First-principles data

compound, space group, case, theory, remark, result
NbWMo₃, Fmm2, +1% equibiaxial strain in (001), revPBE, -, "DOS within ~0.2 eV of E_F 0.525 states/eV per atom; average in-plane normal stress (+ tensile, − compressive) 3.813 GPa"
TiNbN₂, P4/mmm, -, DFT-PBEsol, -, DOS within ~0.2 eV of E_F 0.447 states/eV per atom; mean Fermi velocity ⟨v_F⟩ 8.176 10⁵ m/s
In2GaP2Sb, I4mm, -, r2SCAN+SOC, doubtful, DOS within ~0.2 eV of E_F 0.502 states/eV per atom
Sr₂Hg₄TlIn, R3̄m, -1.2% [0001] uniaxial strain, DFT-PBEsol, -, DOS within ~0.2 eV of E_F 0.474 states/eV per atom; energy relative to the unstrained structure 0.469 meV per atom; longitudinal stress in uniaxial tension (+) or compression (−) -0.469 GPa